Computed values

According to DFT-r2SCAN, MnOsTa2 [P4/mmm, tetragonal] has a density of states within about 0.2 eV of the Fermi level of 0.580 states/eV per atom, a mean Fermi velocity of 3.472 10⁵ m/s and a largest spin moment on one atom of 0.000 μB.

At the DFT-r2SCAN level, In3Sn5 [Pmmm, orthorhombic] shows a density of states within about 0.2 eV of the Fermi level of 0.460 states/eV per atom.

According to HSE06+D3(BJ), PtS6V2 [C2/m, monoclinic] (at 1.5 GPa) has a density of states within about 0.2 eV of the Fermi level of 0.125 states/eV per atom.

According to r²SCAN+D3(BJ), In3Te4 [R-3m, rhombohedral] (+0.8% uniaxial strain along [1-100]) has a density of states within about 0.2 eV of the Fermi level of 0.193 states/eV per atom, an energy relative to the unstrained cell of 0.382 meV/atom and a uniaxial stress, positive in tension of 0.486 GPa.

At the v2-sregTM level, Hf5N4 [R-3m, rhombohedral] shows a density of states within about 0.2 eV of the Fermi level of 0.452 states/eV per atom.

According to r²SCAN+rVV10, Ga4Mn2Sc [I4/mmm, tetragonal] has a density of states within about 0.2 eV of the Fermi level of 0.577 states/eV per atom, a spin polarisation near the Fermi level of -11.15 % and a largest spin moment on one atom of 3.220 μB.

At the OFR2 level, GaYZn [Imm2, orthorhombic] (-3% uniaxial strain along [001]) shows a density of states within about 0.2 eV of the Fermi level of 0.601 states/eV per atom.

At the r²SCAN+SOC level, Co3NiZr2 [R-3m, rhombohedral] (+1.5% biaxial strain in the (10-10) plane) shows a density of states within about 0.2 eV of the Fermi level of 1.268 states/eV per atom.

At the vdW-DF level, IrRu7 [Fm-3m, cubic] shows a density of states within about 0.2 eV of the Fermi level of 1.025 states/eV per atom.

According to HSEsol+SOC, Bi2FeNb6 [P-62m, hexagonal] (-4.5% biaxial strain in the (11-20) plane) has a density of states within about 0.2 eV of the Fermi level of 0.572 states/eV per atom.

According to DFT (LDA), Fe2Sn2Y [I4/mmm, tetragonal] (on the lattice of YPd2Sn2) has a density of states within about 0.2 eV of the Fermi level of 1.397 states/eV per atom, a spin polarisation near the Fermi level of -64.03 % and a largest spin moment on one atom of 2.322 μB.

At the DFT-HSE06 level, Cu3Ga4PdY2 [P-4m2, tetragonal] shows a density of states within about 0.2 eV of the Fermi level of 0.393 states/eV per atom.